Compound; System; Theory; Remark; Result
F–Rb pair (neutral atoms, isolated); zero of energy at infinitely separated atoms, lowest electronic state obtained; scalar-relativistic CCSD(T); not checked against measurements; "pair interaction energy at an interatomic distance of 0.45 Å 938.6 eV; pair interaction energy at an interatomic distance of 0.5 Å 700.3 eV; pair interaction energy at an interatomic distance of 0.6 Å 409.5 eV; pair interaction energy at an interatomic distance of 0.7 Å 240.5 eV; pair interaction energy at an interatomic distance of 0.8 Å 140.4 eV; pair interaction energy at an interatomic distance of 0.9 Å 82.98 eV"
Al–Xe pair (neutral atoms, isolated); zero of energy at infinitely separated atoms, lowest electronic state obtained; scalar-relativistic LDA; not checked against measurements; "pair interaction energy at an interatomic distance of 1.2 Å 65.92 eV; pair interaction energy at an interatomic distance of 1.3 Å 47.42 eV; pair interaction energy at an interatomic distance of 1.4 Å 33.97 eV; pair interaction energy at an interatomic distance of 1.5 Å 24.18 eV; pair interaction energy at an interatomic distance of 1.6 Å 17.11 eV; pair interaction energy at an interatomic distance of 1.8 Å 8.479 eV"
C–Sb pair (neutral atoms, isolated); zero of energy at infinitely separated atoms, lowest electronic state obtained; scalar-relativistic LDA; "not checked against measurements; the basis may hold a barely bound electron too tightly"; pair interaction energy at an interatomic distance of 0.15 Å 10039.1 eV
Xe–Pb pair (neutral atoms, isolated); zero of energy at infinitely separated atoms, lowest electronic state obtained; scalar-relativistic Hartree-Fock; not checked against measurements; "pair interaction energy at an interatomic distance of 0.9 Å 626.5 eV; pair interaction energy at an interatomic distance of 1 Å 401.8 eV; pair interaction energy at an interatomic distance of 1.1 Å 261.9 eV"
an isolated pair of neutral B and Pb atoms; lowest electronic state found, relative to the separate atoms; scalar-relativistic Hartree-Fock; "not checked against measurements; lacks spin-orbit coupling, which matters here"; "pair interaction energy at an interatomic distance of 1.4 Å 11.54 eV; pair interaction energy at an interatomic distance of 1.5 Å 7.441 eV; pair interaction energy at an interatomic distance of 1.6 Å 4.520 eV; pair interaction energy at an interatomic distance of 1.8 Å 0.704 eV; pair interaction energy at an interatomic distance of 2 Å -0.818 eV"
In–Pb pair (neutral atoms, isolated); zero of energy at infinitely separated atoms, lowest electronic state obtained; scalar-relativistic PBE0; "not checked against measurements; lacks spin-orbit coupling, which matters here"; "pair interaction energy at an interatomic distance of 1.2 Å 145.5 eV; pair interaction energy at an interatomic distance of 1.3 Å 94.21 eV; pair interaction energy at an interatomic distance of 1.4 Å 61.16 eV; pair interaction energy at an interatomic distance of 1.5 Å 39.83 eV; pair interaction energy at an interatomic distance of 1.6 Å 25.92 eV; pair interaction energy at an interatomic distance of 1.8 Å 10.67 eV"
an isolated pair of neutral Cr and Bi atoms; lowest electronic state found, relative to the separate atoms; scalar-relativistic MP2; "not checked against measurements; lacks spin-orbit coupling, which matters here"; "pair interaction energy at an interatomic distance of 2 Å 2.141 eV; pair interaction energy at an interatomic distance of 2.2 Å -0.023 eV; pair interaction energy at an interatomic distance of 2.4 Å -0.888 eV"
As–In pair (neutral atoms, isolated); zero of energy at infinitely separated atoms, lowest electronic state obtained; scalar-relativistic CCSD(T); not checked against measurements; "pair interaction energy at an interatomic distance of 2.2 Å -0.772 eV; pair interaction energy at an interatomic distance of 2.4 Å -1.344 eV"
an isolated pair of neutral In and Sn atoms; lowest electronic state found, relative to the separate atoms; scalar-relativistic CCSD(T); not checked against measurements; "pair interaction energy at an interatomic distance of 1 Å 285.9 eV; pair interaction energy at an interatomic distance of 1.1 Å 183.6 eV; pair interaction energy at an interatomic distance of 1.2 Å 117.6 eV; pair interaction energy at an interatomic distance of 1.3 Å 75.44 eV; pair interaction energy at an interatomic distance of 1.4 Å 48.77 eV; pair interaction energy at an interatomic distance of 1.5 Å 31.70 eV"
In–Lu pair (neutral atoms, isolated); zero of energy at infinitely separated atoms, lowest electronic state obtained; scalar-relativistic LDA; not checked against measurements; "pair interaction energy at an interatomic distance of 0.4 Å 7768.0 eV; pair interaction energy at an interatomic distance of 0.45 Å 5353.5 eV; pair interaction energy at an interatomic distance of 0.5 Å 3770.8 eV; pair interaction energy at an interatomic distance of 0.6 Å 2024.0 eV; pair interaction energy at an interatomic distance of 0.7 Å 1153.5 eV; pair interaction energy at an interatomic distance of 0.8 Å 673.6 eV"
an isolated pair of neutral K and Ir atoms; lowest electronic state found, relative to the separate atoms; scalar-relativistic CCSD(T); not checked against measurements; pair interaction energy at an interatomic distance of 0.9 Å 227.8 eV
free pair of neutral germanium atoms; zero of energy at infinitely separated atoms, lowest electronic state obtained; scalar-relativistic MP2; not checked against measurements; "pair interaction energy at an interatomic distance of 0.7 Å 529.2 eV; pair interaction energy at an interatomic distance of 0.8 Å 296.6 eV; pair interaction energy at an interatomic distance of 0.9 Å 170.2 eV; pair interaction energy at an interatomic distance of 1 Å 101.4 eV; pair interaction energy at an interatomic distance of 1.1 Å 62.14 eV; pair interaction energy at an interatomic distance of 1.2 Å 38.57 eV"
Mg–Ge pair (neutral atoms, isolated); zero of energy at infinitely separated atoms, lowest electronic state obtained; scalar-relativistic LDA; not checked against measurements; "pair interaction energy at an interatomic distance of 0.2 Å 7336.7 eV; pair interaction energy at an interatomic distance of 0.25 Å 4637.2 eV; pair interaction energy at an interatomic distance of 0.3 Å 3033.5 eV; pair interaction energy at an interatomic distance of 0.35 Å 2054.2 eV; pair interaction energy at an interatomic distance of 0.4 Å 1432.8 eV; pair interaction energy at an interatomic distance of 0.45 Å 1029.4 eV"
Cu–Cd pair (neutral atoms, isolated); zero of energy at infinitely separated atoms, lowest electronic state obtained; scalar-relativistic r²SCAN; not checked against measurements; "pair interaction energy at an interatomic distance of 1.3 Å 39.83 eV; pair interaction energy at an interatomic distance of 1.4 Å 25.02 eV; pair interaction energy at an interatomic distance of 1.5 Å 15.58 eV; pair interaction energy at an interatomic distance of 1.6 Å 9.525 eV; pair interaction energy at an interatomic distance of 1.8 Å 3.106 eV; pair interaction energy at an interatomic distance of 2 Å 0.483 eV"
Li–Re pair (neutral atoms, isolated); zero of energy at infinitely separated atoms, lowest electronic state obtained; scalar-relativistic Hartree-Fock; "not checked against measurements; lacks spin-orbit coupling, which matters here"; "pair interaction energy at an interatomic distance of 0.7 Å 126.7 eV; pair interaction energy at an interatomic distance of 0.8 Å 78.77 eV; pair interaction energy at an interatomic distance of 0.9 Å 49.90 eV; pair interaction energy at an interatomic distance of 1 Å 32.26 eV; pair interaction energy at an interatomic distance of 1.1 Å 21.56 eV; pair interaction energy at an interatomic distance of 1.2 Å 15.12 eV"
an isolated pair of neutral He and Al atoms; lowest electronic state found, relative to the separate atoms; scalar-relativistic r²SCAN; not checked against measurements; "pair interaction energy at an interatomic distance of 0.6 Å 66.32 eV; pair interaction energy at an interatomic distance of 0.7 Å 40.83 eV; pair interaction energy at an interatomic distance of 0.8 Å 25.31 eV; pair interaction energy at an interatomic distance of 0.9 Å 15.89 eV; pair interaction energy at an interatomic distance of 1 Å 10.15 eV; pair interaction energy at an interatomic distance of 1.1 Å 6.646 eV"
Y–I pair (neutral atoms, isolated); zero of energy at infinitely separated atoms, lowest electronic state obtained; scalar-relativistic ωB97M-V; not checked against measurements; pair interaction energy at an interatomic distance of 2.4 Å -2.910 eV
Ar–Nb pair (neutral atoms, isolated); zero of energy at infinitely separated atoms, lowest electronic state obtained; scalar-relativistic r²SCAN; not checked against measurements; "pair interaction energy at an interatomic distance of 2 Å 2.257 eV; pair interaction energy at an interatomic distance of 2.2 Å 0.807 eV; pair interaction energy at an interatomic distance of 2.4 Å 0.226 eV; pair interaction energy at an interatomic distance of 2.6 Å 0.022 eV; pair interaction energy at an interatomic distance of 2.8 Å -0.035 eV"
Cr–Ir pair (neutral atoms, isolated); zero of energy at infinitely separated atoms, lowest electronic state obtained; scalar-relativistic r²SCAN; "not checked against measurements; lacks spin-orbit coupling, which matters here"; "pair interaction energy at an interatomic distance of 1 Å 135.5 eV; pair interaction energy at an interatomic distance of 1.1 Å 80.17 eV; pair interaction energy at an interatomic distance of 1.2 Å 46.34 eV; pair interaction energy at an interatomic distance of 1.3 Å 25.79 eV; pair interaction energy at an interatomic distance of 1.4 Å 13.49 eV; pair interaction energy at an interatomic distance of 1.5 Å 6.230 eV"
Au–Bi pair (neutral atoms, isolated); zero of energy at infinitely separated atoms, lowest electronic state obtained; scalar-relativistic LDA; "not checked against measurements; lacks spin-orbit coupling, which matters here"; "pair interaction energy at an interatomic distance of 1.2 Å 168.1 eV; pair interaction energy at an interatomic distance of 1.3 Å 109.0 eV; pair interaction energy at an interatomic distance of 1.4 Å 69.59 eV; pair interaction energy at an interatomic distance of 1.5 Å 43.70 eV; pair interaction energy at an interatomic distance of 1.6 Å 26.82 eV; pair interaction energy at an interatomic distance of 1.8 Å 8.613 eV"
Mn–W pair (neutral atoms, isolated); zero of energy at infinitely separated atoms, lowest electronic state obtained; scalar-relativistic Hartree-Fock; "not checked against measurements; lacks spin-orbit coupling, which matters here"; "pair interaction energy at an interatomic distance of 1 Å 131.4 eV; pair interaction energy at an interatomic distance of 1.1 Å 80.76 eV; pair interaction energy at an interatomic distance of 1.2 Å 51.33 eV; pair interaction energy at an interatomic distance of 1.3 Å 33.79 eV; pair interaction energy at an interatomic distance of 1.4 Å 23.01 eV; pair interaction energy at an interatomic distance of 1.5 Å 16.27 eV"
V–Xe pair (neutral atoms, isolated); zero of energy at infinitely separated atoms, lowest electronic state obtained; scalar-relativistic ωB97M-V; not checked against measurements; "pair interaction energy at an interatomic distance of 1.3 Å 56.37 eV; pair interaction energy at an interatomic distance of 1.4 Å 39.15 eV; pair interaction energy at an interatomic distance of 1.5 Å 27.35 eV; pair interaction energy at an interatomic distance of 1.6 Å 19.09 eV; pair interaction energy at an interatomic distance of 1.8 Å 9.112 eV; pair interaction energy at an interatomic distance of 2 Å 4.270 eV"
an isolated pair of neutral V and Zn atoms; lowest electronic state found, relative to the separate atoms; scalar-relativistic MP2; not checked against measurements; "pair interaction energy at an interatomic distance of 1.2 Å 35.86 eV; pair interaction energy at an interatomic distance of 1.3 Å 23.89 eV; pair interaction energy at an interatomic distance of 1.5 Å 10.37 eV; pair interaction energy at an interatomic distance of 1.6 Å 6.924 eV; pair interaction energy at an interatomic distance of 1.8 Å 2.986 eV; pair interaction energy at an interatomic distance of 2 Å 1.156 eV"
Sb–Hf pair (neutral atoms, isolated); zero of energy at infinitely separated atoms, lowest electronic state obtained; scalar-relativistic PBE0; "not checked against measurements; lacks spin-orbit coupling, which matters here"; "pair interaction energy at an interatomic distance of 1.1 Å 183.6 eV; pair interaction energy at an interatomic distance of 1.2 Å 121.1 eV; pair interaction energy at an interatomic distance of 1.3 Å 80.29 eV; pair interaction energy at an interatomic distance of 1.4 Å 53.53 eV; pair interaction energy at an interatomic distance of 1.5 Å 35.59 eV; pair interaction energy at an interatomic distance of 1.6 Å 23.49 eV"